First-principles data

Compound	Space group	System	Theory	Calculated E_gap [eV]
Cd₃Mg₂S₅	I4̄m2	-	DFT-HSE06	2.92
Gd₂O₁₂W₃	Pbcn	-	DFT-HSE06	6.19
BaGe₄Rh₂S₆	Pbca	start: r²SCAN	GW (G0W0 from r2SCAN)	2.12
Ca₈O₃₈PTa₁₁	P2	-	r2SCANh	4.09